| Compound | Space group | Case | Functional | Remark | Result |
|---|---|---|---|---|---|
| amorphous phase of In-Ga-Zn-O with 1:2:1 cation stoichiometry | - | In atom (with a share of the trapped electrons; neighbours O at 2.18, 2.22, 2.32 and 2.38 Å; nearest metal Zn at 2.67 Å; 1.62 Å from the defect) at an O vacancy holding one H (charge -1; as H on metal; the missing O was bonded to 3 Ga; nearest metals In at 1.6 Å, Zn at 1.7 Å, In at 2.6 Å, Ga at 2.7 Å and Zn at 3.9 Å) | LAK on r²SCAN geometries | such values missed their lab check, which had only other elements; a learned potential made the glass; metals trap two of the electrons, and in HSE06 such forms are almost never as stable as charge +1 | ¹¹⁵In NQCC (C_Q) -302 MHz; asymmetry parameter of the nuclear quadrupole interaction 0.41 |
| tetragonal tantalum trialuminide | No. 139 | missing Ta atom, TiAl3 prototype, Pearson symbol tI8 | r²SCAN | not checked against measurements; a lower path may exist | activation volume of migration in the basal plane 4.2 Å³; Vineyard attempt frequency in the basal plane 250 THz; absolute value of the imaginary vibrational frequency at the transition state for diffusion within the basal plane 1.5 THz |
| HfO₂ (polar orthorhombic Pca2₁) doped with Ca on 3.12% of the cation sublattice and charge-balanced by vacancies on 1.56% of O sites | - | +3% biaxially strained (111) film, disorder represented by a single Hf₃₁CaO₆₃ SQS, concerted polarization flip, polar and spacer layers exchanging roles | r²SCAN+rVV10 | another path to the same state is lower | volume per cation at the transition state 35.63 Å³; theoretical Eg (at the transition state) 4.28 eV |
| reaction Ru(Me-amd)2(CO)2* + O* → Ru(CH3NC(CH3)NCH2)(Me-amd)(CO)2* + OH* on Ru(10-15) | - | Me-amd: N,N'-dimethylacetamidinate | RPBE//rev-vdW-DF2 | - | E_act vs. separately adsorbed reactants 1.99 eV |
| cubic boron monoarsenide | - | P-on-B substitution, net charge: +1, unpaired electrons: 1 | HSE06 (partly with r²SCAN force constants) + T-matrix | not checked against measurements; leaves out scattering by the defect's spin or reorientation; rough, as its electronic state depends on the k-points | frequency of resonant phonon scattering 2.4 THz |
| non-crystalline Ga-Zn oxide of metal composition Ga:Zn = 1:5 | - | Zn atom (neighbours O at 1.83, 1.91 and 1.96 Å; nearest metal Zn at 2.94 Å; 2.34 Å from the defect) at an O vacancy (charge +1; the missing O was bonded to 5 Zn; nearest metals Zn at 2.2 Å, Zn at 2.2 Å, Zn at 2.3 Å, Zn at 2.4 Å and Zn at 2.7 Å) | LAK on r²SCAN geometries | a learned potential made the glass; it may ionize in a larger cell; this form is never the stable one in HSE06 | local s spin magnetization inside the PAW sphere 0.001 electrons; spin-up minus spin-down p occupancy of the atom's PAW sphere 0.003 electrons; net spin of d character in the atom's projector augmented-wave sphere 0.008 electrons |
| amorphous SiO2 with 4.1 OH per nm² | - | etch step (*O)3SiF + FNO(g) → (*O)2SiF2 + *ONO (FNO breaking the Si-O back bond), at the Si that starts bonded to F at 1.58, O at 1.60, O at 1.61 and O at 1.63 Å, whose 1.60 Å bond breaks, 1.45 nm² cell | transition-state theory on RPBE//r²SCAN+rVV10 | r2SCAN+rVV10 missed its lab check on barriers; a lower path may exist; one patch of a glass that a learned potential made; one site of one small amorphous model; the reference surface relaxed to a lower form; the surface is metastable, as it has a lower form | log10 of the forward rate per vacant site (s⁻¹) from the gas at a reactant partial pressure of 1 Torr and 25 °C -10.7; log10 of the forward rate per vacant site (s⁻¹) from the gas at a reactant partial pressure of 1 Torr and 250 °C -5.5; log10 of the forward rate per vacant site (s⁻¹) from the gas at a reactant partial pressure of 1 Torr and 600 °C -2.6 |
| gas-phase dissociative ionization e⁻ + TaO(OMe) → Ta(OMe) + O⁺ + 2 e⁻ | - | - | ωB97M-V//ωB97X-D3(BJ) | not checked against measurements; spin-contaminated | 0 K thermochemical limit for the reaction 21.79 eV |
| 4H-SiC | P63mc | interstitial H, 4H polytype, charge +1, no free-carrier scattering, 1e20 defects/cm³ | r²SCAN + T-matrix and Boltzmann transport | this method missed its lab check on dopants that give free carriers; the defect's scattering is probably a little low; rough, as an atom is too loosely held to be harmonic | ⟨τph-def⁻¹⟩ at 2 THz (IFC perturbation only) 0.19 ns⁻¹; ⟨τph-def⁻¹⟩ at 3 THz (IFC perturbation only) 1.8 ns⁻¹; ⟨τph-def⁻¹⟩ at 4 THz (IFC perturbation only) 97 ns⁻¹; ⟨τph-def⁻¹⟩ at 6 THz (IFC perturbation only) 120 ns⁻¹; ⟨τph-def⁻¹⟩ at 8 THz (IFC perturbation only) 38 ns⁻¹; ⟨τph-def⁻¹⟩ at 12 THz (IFC perturbation only) 55 ns⁻¹ |
| rhombohedral IGZO | No. 160 | Sb-on-Zn substitution, modeled as ordered, q = +3 defects at 1E20/cm³, 300 K, single-mode relaxation-time approximation, no phonon scattering by electrons or holes | HSE06 (partly with r²SCAN force constants) + T-matrix and Boltzmann transport | the same calculation in r2SCAN missed its lab check on dopants that give free carriers; the defect's scattering is probably a little low; the real, disordered material conducts heat much less well | upper cutoff frequency for 50% of the cumulative phonon thermal conductivity 1.3 THz; Λph at 50% cumulative κph 240 nm |
| the reaction Mo(C6H6)(CO)3* + O* → Mo(C6H6)(CO)2* + CO2* on Mo(110) | - | - | rev-vdW-DF2 | - | stretched Mo-C bond length in the TS geometry (bond breaking) 3.55 angstrom; transition-state C–O distance for the bond being formed 1.75 angstrom; modulus of the imaginary harmonic frequency of the transition structure on a rigid slab 514 cm⁻¹; transition-state net Bader charge of the adsorbate -3.49 e; zero-point vibrational energy correction to the forward reaction barrier -0.04 eV |
| reaction Pt(OH)₂(g) + e⁻ → Pt(OH)⁺(g) + OH(g) + 2e⁻ | - | - | PBE0-D3(BJ)//ωB97X-D3(BJ) | not checked against measurements; a ground state's spin is unsure | 0 K thermochemical limit for the reaction 12.65 eV |
| TiSi2 | Fddd | Mo migration by the vacancy mechanism, on Ti's site, paired with a vacancy of Ti, axes a < b < c | optB86b-vdW on r²SCAN geometries | not checked against measurements; activation energies built on it missed their lab check | barrier to long-range 3D migration 4.97 eV; peak energy of the highest impurity–vacancy exchange step, measured from the most strongly bound impurity–vacancy pair 4.97 eV |
| free-standing HfO₂ slab (parent phase: tetragonal P42/nmc, orientation: (110), cation layers: 2) | - | hkl relative to a 3.6 Å × 3.6 Å × 5.2 Å cell, unpassivated, symmetry enforced | r²SCAN+rVV10 | not checked against measurements; keeps its phase only while its symmetry is held; the k-mesh can miss a band edge | ionization energy averaged over both surfaces 6.15 eV; electron affinity averaged over both surfaces 3.88 eV; theoretical Eg (counting any surface states) 2.28 eV |
| reaction ZnHBr(g) + e⁻ → ZnBr⁺(g) + H(g) + 2e⁻ | - | - | PBE0-D3(BJ)//ωB97X-D3(BJ) | not checked against measurements | 0 K thermochemical limit for the reaction 11.91 eV |
| [Ni(C₂O₄)(H₂O)₄] in water | - | octahedral, triplet, ligand bound by 2 carboxyl O; ligand, in any protonation state: oxalate | B3LYP-D4/C-PCM with no outer waters | - | nickel–carboxyl oxygen bond length 2.032 angstrom; shortest bond distance between nickel and an aqua ligand 2.102 angstrom; max. nickel–water bond length r(Ni–Ow) 2.115 angstrom |